First-principles data

We ran MS-B86bl on a substitutional Pb impurity at the Ag site (PbAg) (site 3 of 4) in Pt3Ag2 (No. 1) (1 out of 12) (remark: doubtful: it includes the strain energy of another functional's geometry) and found that its substitutional energy is -0.13 eV.